First-principles data

PdRhSe3 [R-3] by optB88-vdW → density of electronic states g(E) within roughly 0.2 eV on either side of the Fermi level 0.609 states/eV per atom
TaNb₃Ti₂C₆ [C2/m] by DFT (PBEsol) → V/N 10.6 Å3/atom
Ni₂AuIn₂ [P4/mbm] by DFT (PBEsol) → formation energy per atom -0.14 eV atom⁻¹
MnCo2Sn [Fm-3m], Nb substituting for Sn, 1 in 8 by r2SCAN meta-GGA → lattice parameter a 5.952 Å, average nearest-neighbor distance at the 8-coordinate dopant site 2.517 Å, relative change in volume per atom 0.060 %
FePO4 [C2] by DFT (PBEsol) → lattice parameter a 7.325 Å, cell length b 7.672 Å, lattice constant c 5.180 Å
Fe₃Ga, thin film exposing the (10-10) face, ~13 Å thick, outermost Fe replaced by Co by r2SCAN meta-GGA → net magnetic moment μ 1.85 μB/atom
Cs₃SO₄F [P-43m], neutral O vacancy, 36-site supercell, all Δμ = 0 relative to the elemental phases by WC (remark: doubtful: it includes the strain energy of another functional's geometry) → E_f 2.97 eV
Ge₆SiC [Cm], (010) slab, 3.8 Å slab by r2SCAN meta-GGA → calculated min. direct gap 0.965 eV
K₂TaNbO₆ [Cm], neutral O vacancy (site 2 of 4), 30-site supercell, all Δμ = 0 relative to the elemental phases by DFT (PBEsol) → E_f 5.71 eV
H2VSeO5 [P-1] by DFT-LDA → maximum site-projected spin moment 1.101 μB
In₆NP₅ [P3m1], neutral O interstitial, 36-site supercell, all Δμ = 0 relative to the elemental phases by DFT (PBEsol) → E_f -1.16 eV
Cs₃ReO₄ [I-42m] by r2SCAN meta-GGA → lattice parameter a 6.791 Å, lattice constant c 8.352 Å, D_calc 5.596 g cm⁻³, mean distance to the closest neighbouring atom 2.273 Å, shortest interatomic distance d_min 1.832 Å